First-principles data

r2SCAN+rVV10 predicts that wurtzite GaN with 33.3% Lu on the cation sublattice ((0001) film at +2% biaxial strain, one quasi-random Ga32Lu16N48 cell) has a cell volume normalized per cation site of 26.14 Å^3, a lattice constant ratio (c/a) of 1.503, a mean wurtzite internal parameter u of 0.3976 and a σ_∥ (mean in-plane stress, tensile positive) of 5.0 GPa.
r2SCAN on HSE06 geometries predicts that Sn on Hf's site next to interstitial Cu in monoclinic HfO2 (space group P21/c) (charge +2, spin 1/2, about C1 symmetry, nucleus: Cu with 4 O at 1.90 to 1.93 Å, 1 Sn at 2.53 Å and 1 Hf at 2.56 Å, part of the defect and with the most spin) (remark: not checked against measurements) has a ⁶³Cu NQCC (eQV_zz/h) of 9.81 MHz.